Simulation summary

We ran DD-PBE0 on HSE06 geometries on a H interstitial paired with a Mg atom occupying a Ti lattice site in tetragonal strontium titanium oxide (space group I4/mcm, #140) (charge 0, spin 1/2, about C1 symmetry, nucleus: Sr with 12 O at 2.61 to 2.92 Å, 2.81 Å from the atom with the most spin) (remark: this charge is never the stable one; some of the distortion may be the host's own; the isotropic part lacks core polarization) and found that its isotropic ⁸⁷Sr hyperfine coupling constant is 3.38 MHz and its ⁸⁷Sr anisotropic hyperfine coupling b (A∥ = a + 2b) is -0.23 MHz.